DFT results

formula	case	method	remark	change in the ferromagnetic slab's spin moment on coating [μB per molecule]
bare Ni(111)	ordered monolayer of the alcohol C4H10O (R-OH → RO* + ½ H2, R = butyl), 4.81 molecules per nm², 1 per cell	BEEF-vdW on rev-vdW-DF2 geometries	not checked against measurements; uncertain by about 0.2 μB	0.1
pristine Co(0001)	ordered monolayer of the carboxylic acid C12H25NO2 (R-COOH → RCOO* + ½ H2, R = 11-aminoundecyl), 5.44 molecules/nm², 2 per cell	r²SCAN+rVV10 on rev-vdW-DF2 geometries	not checked against measurements; uncertain by about 0.2 μB	0.2